Formula; System; Method; Remark; Shortest bond from adsorbate Ru to surface Pt [Å]
RuCp2/Pt(111) (clean surface); coverage 0.94 × 10¹⁴ cm⁻², molecular state; vdW-DF2; partly dissociated, with a bond stretched by over 18%; 2.58